DFT results

r²SCAN+rVV10 predicts that a neutral Ba vacancy (site 1 of 2) in Ba3RuCu2O9 (P-3m1) (30-atom cell) has a mean density of states in a window of roughly ±0.4 eV centred on E_F of 0.518 states/eV per atom, a degree of spin polarisation around E_F of 29.10 %, a net spin magnetic moment per cell of 0.942 μ_B and a maximum local spin moment of 0.347 μ_B.

DFT (r2SCAN) predicts that the (110) surface of Sr2AuBi (Fm-3m) (8.3 Å film) has a conduction band minimum below the vacuum level of 2.99 eV.

r²SCAN+SOC predicts that NiAs-type SnAu has a mean density of states in a window of roughly ±0.4 eV centred on E_F of 0.309 states/eV per atom.

DFT (PBEsol) gives SnGe3Si9C (Cm, #8) a ΔE_f of 0.14 eV/atom.